## ordered Mg0.5Zn0.5Se (P-4m2), barium substitutional on zinc, an ordered alloy
HSE06 hybrid DFT results
remark: this charge state isn't settled
distance from the Ba atom to its nearest neighbour, Se (charge +2): 3.02 Å
displacement of the Ba atom from the lattice site (charge +2): 1.52 Å
distance from the Ba atom to its nearest neighbour, Se (charge 0): 2.99 Å
displacement of the Ba atom from the lattice site (charge 0): 0.02 Å